Calculated properties

crystal, symmetry, system, theory, remark, result
Ru₂Al₃, "I4/mmm, #139", "vanadium diffusion by exchange with a vacancy, substitutional on the Ru site, paired with V_Ru", r2SCAN, -, Bader charge of V (at the transition state) 0.41 e; magnetic moment of V (at the transition state) 2.14 μB; relaxation volume (at the transition state) 7.4 Å³; shortest V-Al distance (at the transition state) 2.65 Å; shortest V-Ru distance (at the transition state) 2.98 Å
"Si(100)-(2×1), with one H on each dimer atom", -, "V atom (in C6H18N3V; bonded to 3 N, and to Si of the surface) of the adsorbed product of the step Si-H* + V(NMe2)4 → Si-V(NMe2)3* + HNMe2, coverage 0.85 per nm²", r2SCAN on r2SCAN+rVV10 geometries, the product may have lower forms, "Bader charge of V (ground state) 1.65 e; Bader charge of V (with the core hole, counting its charge) 1.33 e; local spin moment of V (ground state) 1.11 μB; local spin moment of V (with the core hole) 1.84 μB; adsorbate's gain of Bader electrons with the core hole (which overstates the charge transfer) 0.52"